Calculations on a (100)-oriented surface of Cd2Zn3SSe4 [C2] (thickness t = 9.1 Å) with HSE yield a calculated smallest direct gap of 1.974 eV.

With HSE, we obtain for a (10-10)-oriented surface of Ni5Si [P-62m] (thickness t = 14.7 Å) a work function of 4.37 eV.